* amorphous InGaZnO4 with a low mass density of 5.24 g cm⁻³, Zn atom (neighbours O at 1.88, 1.89 and 1.91 Å; nearest metal Ga at 3.02 Å; 2.06 Å from the defect) at an O vacancy (charge +1; the missing O was bonded to 2 Ga and 1 Zn; nearest metals Ga at 1.8 Å, Zn at 2.1 Å, Ga at 2.5 Å, In at 3.4 Å and In at 3.7 Å): HSE06 on r2SCAN geometries (remark: not checked against measurements; a learned potential made the glass; the isotropic part lacks core polarization; this form is never the stable one in HSE06) isotropic HFCC of ⁶⁷Zn 8.2 MHz, smallest-magnitude ⁶⁷Zn A-tensor principal component 3.8 MHz, ⁶⁷Zn hyperfine principal value (intermediate in magnitude) 5.1 MHz, ⁶⁷Zn hyperfine principal value (largest in magnitude) 15.5 MHz
* amorphous Ga-Zn oxide (Ga:Zn = 1:2), Zn atom (neighbours O at 1.94, 1.94, 1.99 and 2.14 Å; nearest metal Ga at 2.80 Å; 3.04 Å from the defect) at an O vacancy holding one H (charge 0; as H on metal; the missing O was bonded to 1 Ga and 2 Zn; nearest metals Ga at 1.8 Å, Zn at 1.9 Å, Zn at 2.1 Å, Zn at 3.0 Å and Ga at 3.4 Å): HSE06 on r2SCAN geometries (remark: not checked against measurements; a learned potential made the glass; the isotropic part lacks core polarization; this form is never the stable one in HSE06) isotropic HFCC of ⁶⁷Zn 8.6 MHz, smallest-magnitude ⁶⁷Zn A-tensor principal component 7.8 MHz, ⁶⁷Zn hyperfine principal value (intermediate in magnitude) 8.0 MHz, ⁶⁷Zn hyperfine principal value (largest in magnitude) 10.1 MHz
* amorphous indium gallium zinc oxide with an atomic ratio of In:Ga:Zn = 1:3:6, Zn atom (neighbours O at 1.88, 1.92 and 2.03 Å; H at 1.72 Å; nearest metal Zn at 2.69 Å; 1.72 Å from the defect) at an O vacancy holding two H (charge +1; as two H on metals; the missing O was bonded to 4 Zn; nearest metals Zn at 1.8 Å, Zn at 2.1 Å, Zn at 2.5 Å, Zn at 2.8 Å and Ga at 3.4 Å): r2SCAN (remark: a learned potential made the glass; the structure isn't a minimum in HSE06; the isotropic part lacks core polarization; this form is never the stable one in HSE06) isotropic HFCC of ⁶⁷Zn -21.8 MHz, smallest-magnitude ⁶⁷Zn A-tensor principal component -12.8 MHz, ⁶⁷Zn hyperfine principal value (intermediate in magnitude) -23.3 MHz, ⁶⁷Zn hyperfine principal value (largest in magnitude) -29.2 MHz
* amorphous gallium-zinc oxide (1:5 Ga:Zn), Zn atom (neighbours O at 1.93, 2.05, 2.12 and 2.13 Å; H at 1.70 Å; nearest metal Zn at 3.04 Å; 1.7 Å from the defect) at interstitial H (charge 0; as H on metal; nearest metals Zn at 1.7 Å, Zn at 1.7 Å, Ga at 2.9 Å, Zn at 3.0 Å and Zn at 3.1 Å): r2SCAN (remark: a learned potential made the glass; the structure isn't a minimum in HSE06; the isotropic part lacks core polarization; this form is never the stable one in HSE06) isotropic HFCC of ⁶⁷Zn -35.7 MHz, smallest-magnitude ⁶⁷Zn A-tensor principal component -17.6 MHz, ⁶⁷Zn hyperfine principal value (intermediate in magnitude) -36.4 MHz, ⁶⁷Zn hyperfine principal value (largest in magnitude) -53.1 MHz
* amorphous indium gallium zinc oxide with an atomic ratio of In:Ga:Zn = 1:2:1, Zn atom (neighbours O at 1.94, 2.01, 2.05 and 2.19 Å; H at 1.78 Å; nearest metal Ga at 2.90 Å; 1.78 Å from the defect) at interstitial H (charge 0; as H on metal; nearest metals Zn at 1.8 Å, Ga at 2.2 Å, In at 3.2 Å, In at 3.3 Å and Ga at 3.3 Å): LAK on r2SCAN geometries (remark: a learned potential made the glass; the structure isn't a minimum in HSE06; the isotropic part lacks core polarization; this form is never the stable one in HSE06) isotropic HFCC of ⁶⁷Zn -52.9 MHz, smallest-magnitude ⁶⁷Zn A-tensor principal component -38.2 MHz, ⁶⁷Zn hyperfine principal value (intermediate in magnitude) -54.1 MHz, ⁶⁷Zn hyperfine principal value (largest in magnitude) -66.5 MHz
* amorphous In-Ga-Zn oxide (In:Ga:Zn = 1:1:4), Zn atom (neighbours O at 1.95, 2.10, 2.15, 2.16 and 2.19 Å; nearest metal Zn at 2.67 Å; 4.4 Å from the defect) at interstitial H (charge 0; as H on metal; nearest metals Zn at 1.7 Å, Zn at 1.7 Å, Zn at 3.3 Å, Ga at 3.4 Å and In at 3.5 Å): r2SCAN (remark: a learned potential made the glass; the structure isn't a minimum in HSE06; the isotropic part lacks core polarization; this form is never the stable one in HSE06) isotropic HFCC of ⁶⁷Zn -13.0 MHz, smallest-magnitude ⁶⁷Zn A-tensor principal component -11.9 MHz, ⁶⁷Zn hyperfine principal value (intermediate in magnitude) -12.2 MHz, ⁶⁷Zn hyperfine principal value (largest in magnitude) -15.0 MHz
* amorphous gallium-zinc oxide (1:1 Ga:Zn), Zn atom (neighbours O at 1.84, 1.91 and 2.05 Å; nearest metal Zn at 2.87 Å; 2.02 Å from the defect) at an O vacancy (charge +1; the missing O was bonded to 2 Ga and 2 Zn; nearest metals Ga at 1.7 Å, Zn at 2.0 Å, Ga at 2.5 Å, Zn at 2.7 Å and Zn at 2.9 Å): r2SCAN (remark: not checked against measurements; a learned potential made the glass; the isotropic part lacks core polarization; this form is never the stable one in HSE06) isotropic HFCC of ⁶⁷Zn 57.8 MHz, smallest-magnitude ⁶⁷Zn A-tensor principal component 49.9 MHz, ⁶⁷Zn hyperfine principal value (intermediate in magnitude) 52.3 MHz, ⁶⁷Zn hyperfine principal value (largest in magnitude) 71.2 MHz